Simulation summary

We ran r²SCAN on an O atom (bonded to 1 Ga and 2 Zn; 3.56 Å from the defect) at an O vacancy (charge +2; the missing O was bonded to 1 In and 3 Zn; nearest metals In at 2.0 Å, Zn at 2.0 Å, Zn at 2.3 Å, Zn at 3.1 Å and Zn at 3.2 Å) in low-density amorphous structure of InGaZnO<sub>4</sub> at 4.75 grams per cubic centimetre (remark: not checked against measurements; a learned potential made the glass; without the cell's charged background, about 0.2 eV higher per unit of positive charge; with the core hole its sign may differ) and found that its initial-state O 1s core-level binding energy shift relative to the O average in the defect-free film is 0.24 eV and its O 1s binding energy shift without final-state effects, relative to the same atom in the absence of the defect is 0.37 eV.